| compound | symmetry | theory | bulk modulus [GPa] |
|---|---|---|---|
| BiInY6CO | F-43m, no. 216 | PBEsol | 85 |
| SnP2 | Pa-3 | PET-OMAD-S (machine-learned potential) | 75 |
| VWSiGe3 | Amm2, no. 38 | PET-OMat-S (machine-learned potential) | 154 |
| Zn2HgBeS4 | I-42m, no. 121 | PET-OMat-S (machine-learned potential) | 69 |
| SnSr3Se4 | Cmmm, no. 65 | PET-OMAD-S (machine-learned potential) | 46 |
| NiBaSO | Cmcm, no. 63 | CHGNet 0.3.0 (machine-learned potential) | 41 |
| TiV2SiC4 | P3m1, no. 156 | PBEsol | 203 |
| MgHfGa2 | P4/mmm | MACE-MPA-0 (machine-learned potential) | 89 |
| Al4PAs2Sb | P-42m | GFN1-xTB (tight binding) | 71 |
| SnAlAgS4 | I-4, no. 82 | MACE-MPA-0 (machine-learned potential) | 30 |
| SnInAuPd3 | P3m1, no. 156 | PBEsol | 155 |
| CuGeAs2 | I-42d, no. 122 | PBEsol | 77 |
| ZnCuYLa | P4mm, no. 99 | PBEsol | 64 |
| Pd2ReTi3 | P4/mmm, no. 123 | PET-OMat-S (machine-learned potential) | 164 |
| Cd2Si2PSb2As | C2, no. 5 | SG4 | 61 |
| Pb3Sb2S4Te2 | R-3m, no. 166 | rVV10 | 43 |
| Hf2MoAg | P4/mmm | PBEsol | 142 |
| Bi3Ni4In4Sb | P-43m, no. 215 | PET-OMat-S (machine-learned potential) | 73 |
| Ga3PAsN | Imm2 | PBEsol | 98 |
| TlInBr2Cl | P1 | PET-OMAD-S (machine-learned potential) | 18 |
| Ga5As4Sb | R3m, no. 160 | SevenNet-0 (machine-learned potential) | 52 |
| AlNb | P-6m2, no. 187 | PBEsol | 147 |
| Ag2RbFrTe2 | P-3m1, no. 164 | PET-MAD-S 1.6 (machine-learned potential) | 23 |
| Bi2Fe | I4/mcm, no. 140 | PBEsol | 78 |
| In2AlLaO6 | R-3, no. 148 | PBEsol | 132 |
| Cd2AuHf | F-43m, no. 216 | HSE06 | 111 |
| In4PAs2Sb | P-42m, no. 111 | PBEsol | 54 |
| RbBrCl2 | R-3m, no. 166 | HSE06 | 11 |
| Ga4InP5 | R3m, no. 160 | PET-OMat-S (machine-learned potential) | 71 |
| TaMoRu3Ag3 | P-6m2 | PBEsol | 238 |
| MgCd3At8 | I-42m | rVV10 | 16 |
| Zn2Cd2STeSe2 | Amm2, no. 38 | Stillinger-Weber (force field) | 64 |